compound, symmetry, functional, remark, alloy formation enthalpy from the C2/m parent compounds Y5ScN6 and Ga5ScN6 [meV atom⁻¹]
ordered Y2Ga0.5Sc0.5N3, No. 12, AM05, doubtful: it includes the strain energy of another functional's geometry, 77.68